Compound & Space group & Case & Method & Remark & Result \\
\hline
RuAl & Pm-3m & Nb on Ru's site at the top of the slip by [001] on (110) & RPBE on r2SCAN geometries & not checked against measurements; the straight path's top, though a path that relaxes sideways is lower & segregation energy at the site closest to the fault plane (negative = bound) -0.189 eV; segregation energy E$_{seg}$ on the site near the fault with the lowest r2SCAN energy, which this method does not place lowest, negative when bound -0.098 eV \\
Zn in place of one Al atom in the top plane of the Al-terminated NiAl(100) surface & - & - & BEEF-vdW on rescaled rev-vdW-DF2 geometries & the same calculation in rev-vdW-DF2 missed its lab check on pure metals & segregation energy ΔE$_{seg}$ referenced to a like site 5.7 Å beneath the surface (negative values favour this site) -0.78 eV \\